Calculated properties

* Ag5Cu3 (space group P4/mmm): r2SCAN E_form 0.09 eV/atom
* Al2CoCuNi (space group P3m1): rSCAN (remark: doubtful: it includes the strain energy of another functional's geometry) E_form -0.23 eV/atom
* AgZn2Zr3 (space group P4/mmm): WC (remark: doubtful: it includes the strain energy of another functional's geometry) E_form -0.21 eV/atom
* Hf2S3Se (space group Pm): rVV10 E_form -1.59 eV/atom